Q: What does ωB97M-V//r2SCAN+rVV10 with a CCSD(T) cluster correction give for the etch step (*O)2SiF(OH) + HF(g) + HF(g) → (*O)SiF2(OH) + *OH + HF(g) (HF breaking the Si-O back bond, with a second HF as the proton's relay) on amorphous SiO2 with 4.1 OH per nm² (at a site where one Si atom starts bonded to F at 1.59, O at 1.59, O at 1.61, O at 1.63 Å, 1.45 nm² cell) (remark: not checked against measurements; a better way to the gas may need less; one patch of a glass that a learned potential made; one site of one small amorphous model; the reference surface relaxed to a lower form; the surface is metastable, as it has a lower form)?
A: The desorption energy (E_des) of the gas-phase product is 0.64 eV.

Q: What does ωB97M-V//r2SCAN+rVV10 give for the reaction N-H* + Zr(NEtMe)4 → N-Zr(NEtMe)3* + HNEtMe (first ligand exchange) on (0001) surface of β-Si₃N₄ covered by 6.0 NH₂ and 6.0 NH per nm² (surface supercell of 1.50 nm²) (remark: not checked against measurements; includes a rearrangement after desorption)?
A: The E_des of the gaseous product is 0.01 eV.

Q: What does r2SCAN+rVV10 give for the etch step (*Si)SiCl3 + *Si-Cl → *Si-*Si + SiCl4(g), where the two that stay were already bonded before the step (SiCl4 leaving, with a neighbour's Cl; once the site has reacted with 2 HCl) on Si(111) with a full layer of Cl, one on each top Si atom (cell area 1.15 nm²) (remark: this method missed its lab check on desorption; a better way to the gas may need less; includes the strain of a crowded layer)?
A: The desorption energy (E_des) of the gas-phase product is 0.56 eV.

Q: What does HSE06-D3(BJ)//r2SCAN+rVV10 give for the etch step *Hf + *NH2 + HCl(g) → *Hf-Cl + NH3(g) (HCl turning NH2 into NH3) on aminated monoclinic HfO₂(001) surface carrying 3.8 μ-NH₂ and 3.8 μ-OH groups per nm² (cell area 1.06 nm²) (remark: not checked against measurements; a better way to the gas may need less; the surface is metastable, as it has a lower form)?
A: The desorption energy (E_des) of the gas-phase product is 1.18 eV.

Task: estimate the rev-vdW-DF2//r2SCAN+rVV10 result for the reaction H* + H* → H2(g) (recombinative desorption; both atoms leave one Ge atom) with both atoms from the first of two neighbouring top atoms that aren't dimerised (GeH-H and GeH-H) on H-covered Si(001)-2×1, with its top two layers of Ge (2.36 nm² cell) (remark: not checked against measurements; includes a rearrangement after desorption).
Answer: E_des of the gaseous product -0.26 eV